When one Ar atom on free-standing graphene with a 21.8° tilt boundary of pentagons and heptagons is calculated with transition-state theory on RPBE-D3(0) on r²SCAN+rVV10 geometries (remark: not checked against measurements; bonds of the sheet break open; rough, by a factor of ten or more; no tunnelling), the log10 of the permeation rate per pore in s⁻¹ from the gas at 1 bar and 25 °C is -242.3 and the log10 of the permeation rate per pore in s⁻¹ from the gas at 1 bar and 400 °C is -104.2.

When one He atom on free-standing graphene with a ten-atom hole (two fused rings) whose 8 rim atoms each carry one H is calculated with transition-state theory on r²SCAN+rVV10 (remark: not checked against measurements; rough, by a factor of ten or more; no tunnelling), the log10 of the permeation rate per pore in s⁻¹ from the gas at 1 bar and 25 °C is 6.0, the per-pore permeation prefactor as log₁₀(A/s⁻¹), from the free gas at 25 °C and 1 bar is 7.4, the log10 of the permeation rate per pore in s⁻¹ from the gas at 1 bar and 400 °C is 7.0 and the per-pore permeation prefactor as log₁₀(A/s⁻¹), from the free gas at 400 °C and 1 bar is 7.6.

When one He atom on free-standing monolayer 1H-MoS2 with two neighbouring S vacancies in the upper face is calculated with transition-state theory on r²SCAN+rVV10 (remark: not checked against measurements; rough, by a factor of ten or more; no tunnelling), the log10 of the permeation rate per pore in s⁻¹ from the gas at 1 bar and 25 °C is -79.5, the per-pore permeation prefactor as log₁₀(A/s⁻¹), from the free gas at 25 °C and 1 bar is 5.4, the log10 of the permeation rate per pore in s⁻¹ from the gas at 1 bar and 400 °C is -31.5 and the per-pore permeation prefactor as log₁₀(A/s⁻¹), from the free gas at 400 °C and 1 bar is 6.1.

We ran transition-state theory on rev-vdW-DF2 on r²SCAN+rVV10 geometries on a single helium atom on a pristine suspended single-layer 1H-WS2 membrane (remark: not checked against measurements; rough, by a factor of ten or more; no tunnelling) and found that its log10 of the permeation rate per pore in s⁻¹ from the gas at 1 bar and 25 °C is -92.8 and its log10 of the permeation rate per pore in s⁻¹ from the gas at 1 bar and 400 °C is -37.5.

We ran transition-state theory on r²SCAN+rVV10 on one Se atom on free-standing monolayer 1H-WS2 with one S vacancy in the upper face (remark: not checked against measurements; bonds of the sheet break open; the guest pulls one of the sheet's atoms from its place; the atom probably desorbs more easily than it passes; rough, by a factor of ten or more; no tunnelling) and found that its log10 of the rate of crossing the barrier through the sheet in s⁻¹ (from where it lands from above, 25 °C) is -128.7, its log10 of the prefactor for crossing the barrier through the sheet in s⁻¹ (from where it lands from above, 25 °C) is 12.4, its log10 of the rate of crossing the barrier through the sheet in s⁻¹ (from where it lands from above, 400 °C) is -50.1 and its log10 of the prefactor for crossing the barrier through the sheet in s⁻¹ (from where it lands from above, 400 °C) is 12.4.

When one Xe atom on free-standing graphene with a six-atom hole (one ring) whose 6 rim atoms each carry one H is calculated with transition-state theory on HSE06-D3(BJ) on r²SCAN+rVV10 geometries (remark: not checked against measurements; rough, by a factor of ten or more; no tunnelling), the log10 of the permeation rate per pore in s⁻¹ from the gas at 1 bar and 25 °C is -66.3 and the log10 of the permeation rate per pore in s⁻¹ from the gas at 1 bar and 400 °C is -26.2.

When one N2 molecule on free-standing graphene with a ten-atom hole (two fused rings) whose 8 rim atoms each carry one H is calculated with transition-state theory on rev-vdW-DF2 on r²SCAN+rVV10 geometries (remark: not checked against measurements; rough, by a factor of ten or more; no tunnelling), the log10 of the permeation rate per pore in s⁻¹ from the gas at 1 bar and 25 °C is 2.3 and the log10 of the permeation rate per pore in s⁻¹ from the gas at 1 bar and 400 °C is 4.7.

We ran transition-state theory on RPBE-D3(0) on r²SCAN+rVV10 geometries on one Cl atom on free-standing graphene with a six-atom hole (one ring) whose 6 rim atoms each carry one H (remark: not checked against measurements; rough, by a factor of ten or more; no tunnelling) and found that its base-10 logarithm of the through-sheet barrier-crossing rate in s⁻¹ (from the landing position, 25 °C) is -14.9 and its base-10 logarithm of the through-sheet barrier-crossing rate in s⁻¹ (from the landing position, 400 °C) is 0.0.

When a single neon atom on a pristine suspended single-layer 1H-WS2 membrane is calculated with transition-state theory on rev-vdW-DF2 on r²SCAN+rVV10 geometries (remark: not checked against measurements; rough, by a factor of ten or more; no tunnelling), the log10 of the permeation rate per pore in s⁻¹ from the gas at 1 bar and 25 °C is -144.3 and the log10 of the permeation rate per pore in s⁻¹ from the gas at 1 bar and 400 °C is -60.6.

When a single H atom on free-standing single-layer 1H-WS2 with a monovacancy in the upper S plane is calculated with transition-state theory on rev-vdW-DF2 on r²SCAN+rVV10 geometries (remark: not checked against measurements; rough, by a factor of ten or more; no tunnelling), the log10 of the rate of crossing the barrier through the sheet in s⁻¹ (from where it lands from above, 25 °C) is -25.2 and the log10 of the rate of crossing the barrier through the sheet in s⁻¹ (from where it lands from above, 400 °C) is -4.0.

When one Ar atom on free-standing monolayer h-BN with a four-atom hole (one N and its three neighbours) whose 6 rim atoms are replaced by O is calculated with transition-state theory on HSE06-D3(BJ) on r²SCAN+rVV10 geometries (remark: not checked against measurements; rough, by a factor of ten or more; no tunnelling), the log10 of the permeation rate per pore in s⁻¹ from the gas at 1 bar and 25 °C is -17.9 and the log10 of the permeation rate per pore in s⁻¹ from the gas at 1 bar and 400 °C is -4.6.

We ran transition-state theory on rev-vdW-DF2 on r²SCAN+rVV10 geometries on one O atom on free-standing pristine graphene (remark: not checked against measurements; bonds of the sheet break open; the atom probably desorbs more easily than it passes; rough, by a factor of ten or more; no tunnelling) and found that its base-10 logarithm of the through-sheet barrier-crossing rate in s⁻¹ (from the landing position, 25 °C) is -74.0 and its base-10 logarithm of the through-sheet barrier-crossing rate in s⁻¹ (from the landing position, 400 °C) is -25.6.

We ran transition-state theory on RPBE-D3(0) on r²SCAN+rVV10 geometries on one Ne atom on free-standing monolayer 1H-MoS2 with one S vacancy in the upper face (remark: not checked against measurements; rough, by a factor of ten or more; no tunnelling) and found that its log10 of the permeation rate per pore in s⁻¹ from the gas at 1 bar and 25 °C is -140.8 and its log10 of the permeation rate per pore in s⁻¹ from the gas at 1 bar and 400 °C is -59.1.

When a single Se atom on freestanding graphene with one C monovacancy is calculated with transition-state theory on RPBE-D3(0) on r²SCAN+rVV10 geometries (remark: not checked against measurements; only between two bound sites, not for getting free; rough, by a factor of ten or more; no tunnelling), the base-10 logarithm of the through-sheet barrier-crossing rate in s⁻¹ (from the landing position, 25 °C) is -59.4 and the base-10 logarithm of the through-sheet barrier-crossing rate in s⁻¹ (from the landing position, 400 °C) is -19.3.

We ran transition-state theory on rev-vdW-DF2 on r²SCAN+rVV10 geometries on one Ar atom on free-standing monolayer 1H-WS2 with two S vacancies, one in each face and as close as they can be (remark: not checked against measurements; bonds of the sheet break open; new bonds form within the sheet; an electronic state is unsure; rough, by a factor of ten or more; no tunnelling) and found that its log10 of the permeation rate per pore in s⁻¹ from the gas at 1 bar and 25 °C is -124.3 and its log10 of the permeation rate per pore in s⁻¹ from the gas at 1 bar and 400 °C is -51.8.

We ran transition-state theory on rev-vdW-DF2 on r²SCAN+rVV10 geometries on one HF molecule on free-standing nanoporous monolayer h-BN (one six-atom ring removed, 6 rim atoms each terminated by one H) (remark: not checked against measurements; rough, by a factor of ten or more; no tunnelling) and found that its log10 of the permeation rate per pore in s⁻¹ from the gas at 1 bar and 25 °C is -3.5 and its log10 of the permeation rate per pore in s⁻¹ from the gas at 1 bar and 400 °C is 1.3.

We ran transition-state theory on HSE06-D3(BJ) on r²SCAN+rVV10 geometries on one He atom on free-standing monolayer 1T-HfS2 with one S vacancy in the upper face (remark: not checked against measurements; rough, by a factor of ten or more; no tunnelling) and found that its log10 of the permeation rate per pore in s⁻¹ from the gas at 1 bar and 25 °C is -31.7 and its log10 of the permeation rate per pore in s⁻¹ from the gas at 1 bar and 400 °C is -10.3.

We ran transition-state theory on rev-vdW-DF2 on r²SCAN+rVV10 geometries on a lone F atom on a single substrate-free layer of pristine 2D h-BN (remark: not checked against measurements; bonds of the sheet break open; the atom probably desorbs more easily than it passes; rough, by a factor of ten or more; no tunnelling) and found that its base-10 logarithm of the through-sheet barrier-crossing rate in s⁻¹ (from the landing position, 25 °C) is -80.7 and its base-10 logarithm of the through-sheet barrier-crossing rate in s⁻¹ (from the landing position, 400 °C) is -28.8.

We ran transition-state theory on rev-vdW-DF2 on r²SCAN+rVV10 geometries on a single neon atom on a perfect, unsupported hexagonal SiO2 double layer (remark: not checked against measurements; rough, by a factor of ten or more; no tunnelling) and found that its log10 of the permeation rate per pore in s⁻¹ from the gas at 1 bar and 25 °C is 1.9 and its log10 of the permeation rate per pore in s⁻¹ from the gas at 1 bar and 400 °C is 4.5.

When H2/SiO2 (single molecule on a pristine free-standing hexagonal bilayer) is calculated with transition-state theory on r²SCAN+rVV10 (remark: not checked against measurements; rough, by a factor of ten or more; no tunnelling), the log10 of the permeation rate per pore in s⁻¹ from the gas at 1 bar and 25 °C is 4.4, the per-pore permeation prefactor as log₁₀(A/s⁻¹), from the free gas at 25 °C and 1 bar is 7.2, the log10 of the permeation rate per pore in s⁻¹ from the gas at 1 bar and 400 °C is 6.7 and the per-pore permeation prefactor as log₁₀(A/s⁻¹), from the free gas at 400 °C and 1 bar is 8.0.

When one He atom on free-standing pristine monolayer 1T-PtSe2 is calculated with transition-state theory on rev-vdW-DF2 on r²SCAN+rVV10 geometries (remark: not checked against measurements; bonds of the sheet break open; rough, by a factor of ten or more; no tunnelling), the log10 of the permeation rate per pore in s⁻¹ from the gas at 1 bar and 25 °C is -62.4 and the log10 of the permeation rate per pore in s⁻¹ from the gas at 1 bar and 400 °C is -23.9.

We ran transition-state theory on rev-vdW-DF2 on r²SCAN+rVV10 geometries on one Se atom on free-standing monolayer h-BN with a divacancy (remark: not checked against measurements; bonds of the sheet break open; only between two bound sites, not for getting free; leaving the opening costs more; rough, by a factor of ten or more; no tunnelling) and found that its base-10 logarithm of the through-sheet barrier-crossing rate in s⁻¹ (from the landing position, 25 °C) is 4.9 and its base-10 logarithm of the through-sheet barrier-crossing rate in s⁻¹ (from the landing position, 400 °C) is 9.2.